Simulation summary

hexagonal Ca<sub>3</sub>Ga<sub>3</sub>Ge<sub>2</sub>Rh (P-62m); r²SCAN; a: 6.900 Å; c-axis length: 4.367 Å
RbMoPO5Cl (P4/nmm), (100) surface, 6.5 Å film; HSE; computed band gap E<sub>g</sub>: 3.06 eV